| Formula | Symmetry | System | Functional | Remark | Formation energy [eV] |
|---|---|---|---|---|---|
| AlGa3PAs2Sb | P1, #1 | neutral missing P atom (v(P)), 32-site supercell, all Δμ = 0 relative to the elemental phases | PBE+D3 | doubtful: it includes the strain energy of another functional's geometry | 3.08 |
| SnGeSi | Pm, #6 | neutral Sn on the Si site (Sn(Si)) (next to 2 Ge, 1 Si and 1 Sn), 24-site supercell, all Δμ = 0 relative to the elemental phases | DFT (PBE) | doubtful | 0.07 |
| β-WB | - | neutral missing W atom (v(W)), W-rich case, periodic cell with 28 atoms | PET-OMAD-S (machine-learned potential) | - | 1.47 |
| CoPt2NiAl4 | Amm2 | neutral Co-on-Al antisite (site 1 of 2), under +1.5% of biaxial strain in the (001) plane (on the ordered crystal's own axes), 32-atom cell, from the pure elements | PET-OMat-S (machine-learned potential) | - | 1.44 |
| Ga2NAs | Cm, #8 | neutral missing As atom (v(As)) (site 1 of 4), 32-site supercell, all Δμ = 0 relative to the elemental phases | DFT (r2SCAN) | - | 2.22 |
| ordered In0.5Al0.5P | P-4m2, #115 | neutral P self-interstitial (P(i)), 32-site supercell, all Δμ = 0 relative to the elemental phases | DFT (PBE) | - | 3.23 |
| Zn2SeTe | P-4m2 | neutral Se vacancy, 32-atom cell, from the pure elements | PBEsol+D3(BJ) | doubtful: it includes the strain energy of another functional's geometry | 3.76 |
| In3Al2P3As2 | Cm, #8 | neutral missing In atom (v(In)) (site 2 of 3), 30-site supercell, all Δμ = 0 relative to the elemental phases | PBEsol+D3(BJ) | doubtful: it includes the strain energy of another functional's geometry | 2.99 |
| L12 ScAl3 | - | neutral N interstitial (N(i)), Sc-rich case, periodic cell with 32 atoms | DFT (PBE) | doubtful: it includes the strain energy of another functional's geometry | -0.40 |
| Si3GeSn2 | P1, #1 | neutral missing Sn atom (v(Sn)) (site 3 of 4), 24-site supercell, all Δμ = 0 relative to the elemental phases | PET-OMAD-S (machine-learned potential) | - | 1.99 |
| AuCuSnBi | P3m1, #156 | neutral missing Cu atom (v(Cu)), 36-site supercell, all Δμ = 0 relative to the elemental phases | SevenNet-l3i5 (machine-learned potential) | - | -0.14 |
| ordered MgAl0.5In0.5 | P2/m, #10 | neutral missing Al atom (v(Al)), 32-site supercell, all Δμ = 0 relative to the elemental phases | DFT (r2SCAN) | - | 0.39 |
| Zr3NbC4 | R-3m | neutral C vacancy (next to 3 Nb and 3 Zr), 32-atom cell, from the pure elements | DFT (PBEsol) | - | 1.01 |
| RbTlTe | Pnma | neutral Tl-on-Rb antisite, 24-atom cell, from the pure elements | DFT (r2SCAN) | - | 1.55 |
| LaYO3 | P3m1, #156 | neutral missing Y atom (v(Y)), 30-site supercell, all Δμ = 0 relative to the elemental phases | DFT (PBEsol) | - | 13.29 |
| NbS | P-3m1, #164 | neutral C interstitial (C(i)), Nb-rich case, periodic cell with 36 atoms | DFT (r2SCAN) | - | 2.59 |
| In5PAs3Sb | Cm, #8 | neutral missing As atom (v(As)) (site 2 of 3), 30-site supercell, all Δμ = 0 relative to the elemental phases | PBE+D3 | doubtful: it includes the strain energy of another functional's geometry | 2.14 |
| orthorhombic PdSe2 | Pbca, #61 | neutral missing Se atom (v(Se)), Pd-rich case, periodic cell with 24 atoms | DFT (r2SCAN) | doubtful: it includes the strain energy of another functional's geometry | 0.96 |
| Y3In2Al2GaN8 | Cm | neutral Ga interstitial, 32-atom cell, from the pure elements | DFT (r2SCAN) | - | 5.24 |
| ScAgGe | P31m, #157 | neutral Ag self-interstitial (Ag(i)), 27-site supercell, all Δμ = 0 relative to the elemental phases | DFT (PBEsol) | - | 3.52 |
| In2GaSb3 | P3m1 | neutral In vacancy (site 2 of 2), 24-atom cell, from the pure elements | DFT (r2SCAN) | - | 2.72 |
| In2MoO6 | P-31m, #162 | neutral missing O atom (v(O)), 27-site supercell, all Δμ = 0 relative to the elemental phases | DFT (PBEsol) | - | 3.01 |
| Ti3Nb2CN4 | Cm, #8 | neutral missing N atom (v(N)) (site 3 of 4), 30-site supercell, all Δμ = 0 relative to the elemental phases | DFT (PBEsol) | - | 2.51 |
| LaYNi2C4 | Pmm2, #25 | neutral missing Y atom (v(Y)), 32-site supercell, all Δμ = 0 relative to the elemental phases | DFT (r2SCAN) | - | 3.28 |
| Ga2S2Te | I41md, #109 | neutral Te on the S site (Te(S)), 30-site supercell, all Δμ = 0 relative to the elemental phases | SevenNet-0 (machine-learned potential) | - | 0.57 |
| Mo2S3Te | P3m1 | neutral Te vacancy, 24-atom cell, from the pure elements | DFT (LDA) | doubtful: it includes the strain energy of another functional's geometry | 1.74 |
| rock-salt ZrN | Fm-3m | neutral Zr vacancy, 32-atom cell, Zr-rich | DFT (r2SCAN) | doubtful | 2.94 |
| NiAs-type PtSn | P63/mmc, #194 | neutral missing Sn atom (v(Sn)), Sn-rich case, periodic cell with 32 atoms | BLYP | doubtful: it includes the strain energy of another functional's geometry | 1.07 |
| Ba3HfPb2O9 | P4/mmm, #123 | neutral missing Pb atom (v(Pb)), 30-site supercell, all Δμ = 0 relative to the elemental phases | MACE-MPA-0 (machine-learned potential) | - | 7.24 |
| CuGaSSe | I212121 | neutral Se vacancy, 32-atom cell, from the pure elements | AM05 | doubtful: it includes the strain energy of another functional's geometry | 2.67 |
| Cd2Zn2SSe3 | Pm, #6 | neutral S self-interstitial (S(i)), 32-site supercell, all Δμ = 0 relative to the elemental phases | DFT (r2SCAN) | - | 1.22 |
| InGaAl2O6 | R3, #146 | neutral O self-interstitial (O(i)), 40-site supercell, all Δμ = 0 relative to the elemental phases | DFT (PBEsol) | - | 2.54 |